a free-standing (-101) film of 12 cation layers cut from monoclinic (P21/c) HfO2, bare by r2SCAN+rVV10 (remark: not checked against measurements) -> E_surf (mean of both faces) 1.85 J/m2, energy difference E − E_m (m: bulk monoclinic P21/c phase) 333.8 meV per cation, size of the vacuum-level shift from one face to the other 0.00 eV
unsupported 6-cation-layer Hf0.5Zr0.5O2 (010) slab cleaved from the monoclinic P21/c phase, alternate-plane Hf/Zr ordering, 2×1 lateral supercell, bare surfaces by r2SCAN+rVV10 (remark: not checked against measurements) -> E_surf (mean of both faces) 1.69 J/m2, energy difference E − E_m (m: bulk monoclinic P21/c phase) 466.3 meV per cation, size of the vacuum-level shift from one face to the other 0.02 eV
unsupported 5-cation-layer ZrO2 (100) slab cleaved from the monoclinic P21/c phase, without adsorbed species by one-shot HSE06 on r2SCAN+rVV10 orbitals and geometries (remark: not checked against measurements) -> E_surf (mean of both faces) 1.85 J/m2, energy difference E − E_m (m: bulk monoclinic P21/c phase) 640.3 meV per cation